crystal & symmetry & system & method & remark & result \\
\hline
GaN(0001), with NH2 on three in four of the top Ga atoms and NH3 on the rest, after replacing 1.0 NH2 per nm² by Br & - & 1.05 nm² cell & RPBE//r2SCAN+rVV10 & the polar slab has an unscreened field & vacuum potential energy step change from the unmodified surface, relative to the deep-slab potential 0.33 eV \\
NiSi(010) (clean surface, Pnma indexing, b = shortest axis) & - & N atom (bonded to 2 C and Ta, and to Si of the surface) of intact adsorbed Ta(NtBu)(NEt2)3, coverage 0.44 per nm² & r2SCAN ΔSCF on r2SCAN+rVV10 geometries & not checked against measurements; the thin slab distorts; the surface is metastable, as it has a lower form & core-level N 1s binding-energy shift (relative to N bonded to 2 C and Ta in gaseous Ta(NtBu)(NEt2)3, after adding the adsorbate-free surface's work function) 1.15 eV; initial-state part of the N 1s shift (relative to N bonded to 2 C and Ta in gaseous Ta(NtBu)(NEt2)3, after adding the adsorbate-free surface's work function) 3.05 eV; final-state (screening) part of the N 1s shift (relative to N bonded to 2 C and Ta in gaseous Ta(NtBu)(NEt2)3, after adding the adsorbate-free surface's work function) -1.90 eV \\
gaseous CH2FCF2 & - & name: 1,1,2-trifluoroethyl radical & binary-encounter-Bethe (BEB) theory on G0W0 levels//ωB97X-D3(BJ) & not checked against measurements & total electron-impact ionization cross section at 70 eV 7.13 Å²; total electron-impact ionization cross section at 100 eV 7.56 Å²; total electron-impact ionization cross section at 200 eV 6.82 Å²; total electron-impact ionization cross section at 500 eV 4.44 Å²; total electron-impact ionization cross section at 1000 eV 2.81 Å² \\
oxygen substituting for carbon with added hydrogen close to the interface of SiO2 with the (0001) and (000-1) faces of 4H-SiC & - & 4.2 Å into the 4H-SiC from interface 1, the Si face, (0001), of 4H-SiC against SiO2 & HISS & one site in one model; a metastable level in HSE06; the same calculation in HSE06 missed its lab check & (+3/+2) charge transition level above the VBM of 4H-SiC 1.67 eV \\
initially bare Au(111), after adsorbing 3.4 F per nm² & - & reaction HF(g) → F(surface) + 1/2 H2(g), 0.87 nm² cell & r2SCAN+rVV10 & this method missed its lab check & ΔEr averaged over coverage from 0 to this value 0.83 eV \\
(101)-oriented alpha-cristobalite SiO2 with a silanol number of 4.9 OH/nm2 (all single silanols) & - & reaction O-GeI3* + H → O-GeI2* + HI (ligand's removal by a hydrogen atom; following O-H* + GeI4 → O-GeI3* + HI; the grafted Ge is bonded to one O of the surface), 1.63 nm² cell & r2SCAN+rVV10 & - & change in outward dipole moment per cell from the pre-reaction to the post-reaction surface (any gaseous product removed) -0.10 e Å \\
B1-phase ZnO with Co occupying 4.17% of cation sites & - & stress-free, one quasi-random Zn46Co2O48 cell & r2SCAN+rVV10 & - & volume/cation 19.23 Å3; net spin moment per supercell from a spin-parallel start 6 Bohr magnetons \\
initially adsorbate-free p(2×2) asymmetric-dimer Si(100) slab with F added at an areal density of 13.5 nm⁻² & - & one impact of a neutral 25 eV H atom, incident along the normal, aimed at a point 0.1 Å from the highest Si atom, on a line that passes 1.30 Å from F 0.8 Å above the top and 1.50 Å from F 0.6 Å above the top, slab at 0 K, depths below the host's highest atom, negative above it & r2SCAN molecular dynamics & the pseudopotentials make the closest collision's repulsion too low; one trajectory, not a mean & slab kinetic energy at 5.7 fs 2.86 eV; slab kinetic energy at 6.7 fs 2.89 eV; slab kinetic energy at 7.7 fs 2.74 eV; slab kinetic energy at 8.6 fs 2.54 eV; slab kinetic energy at 51.3 fs 0.91 eV \\
(10-10)-oriented β-phase Si3N4, starting from a bare surface, with 3.0 adsorbed H per square nanometer & - & 1.32 nm² cell & HSE06//r2SCAN+rVV10 & a rebuilt layer, which a real surface needn't reach & vacuum potential energy step change from the unmodified surface, relative to the deep-slab potential -0.77 eV \\
HfZrO4 & P-1 & Ag on Zr's site, an ordered alloy & DD-RSH-CAM & - & maximum stable charge state 1 e; lowest stable charge state -3 e \\
the reaction SiH2I2* → SiHI2* + H* on Si-terminated Mo3Si(110) precovered with 3.7 N(CH3)2 per nm² & - & 1.35 nm² cell & RPBE//rev-vdW-DF2 & the layer rearranges into a higher form than its reference, and a lower one may exist; the search may have missed a lower arrangement of the layer; any barrier to entering the layer is left out & transition-state energy referenced to the vapour-phase reactant 0.79 eV \\
θ-aluminium oxide & #12 & complex formed by an interstitial hydrogen atom and fluorine substituting for oxygen (H(i)–F(O)), charge +1, spin 1/2, on the O site with 3 Al at a mean 1.83 Å, about C1 symmetry, nucleus: O with 4 Al at 1.77 to 2.00 Å, 2.25 Å from the atom with the most spin & HSE & this charge is never the stable one & p-orbital spin population in the atom's PAW sphere 0.026 electrons \\